{"compound": "LaCu₄Ga₆", "space_group": "P-6m2", "system": "silicon-for-gallium substitution (Si_{Ga}) (12-fold site), 1 in every 18 substituted", "method": "HSE06", "energy of substitution [eV]": 0.66}